When the reaction HfCp(NMe2)3 → C11H22HfN3* + H* (by C-H scission; HfCp(NMe2)3 = (cyclopentadienyl)tris(dimethylamido)hafnium) at a full inhibitor layer of butanethiol (bound by BuSH → C4H9S* + ½ H2; 6.1 per nm²), less one molecule per cell, on bare W(110) (1.48 nm² cell, gas at 10 Pa) is calculated with transition-state theory on optB88-vdW//r2SCAN+rVV10 (remark: not checked against measurements; from a constrained structure, not a true saddle; the reference layer relaxed to a lower form; with estimated vibrations), the activation energy of the reaction from the adsorbed state, from the local Arrhenius slope at 250 °C is 5.14 eV, the log10 of the first-order rate constant for reaction of the adsorbed species, in s⁻¹, at 250 °C is -41.3 and the log10 of the reaction probability per impingement at T = 250 °C is -53.4.

When the reaction O-H* + SiCl4 → O-SiCl3* + HCl on amorphous HfO2 with 6.7 OH per nm² (1.19 nm² cell, gas at 10 Pa) is calculated with transition-state theory on rev-vdW-DF2//r2SCAN+rVV10 (remark: this method missed its lab check on sticking probabilities; a lower path may exist; an adduct forms first, over the path's highest saddle; one patch of a glass that a learned potential made; the saddle may be that of another motion), the activation energy of the reaction from the adsorbed state, from the local Arrhenius slope at 250 °C is 0.64 eV, the log10 of the first-order rate constant for reaction of the adsorbed species, in s⁻¹, at 250 °C is 8.1, the log10(k_rev/s⁻¹) at 250 °C is 6.2 and the log10 of the reaction probability per impingement at T = 250 °C is -4.7.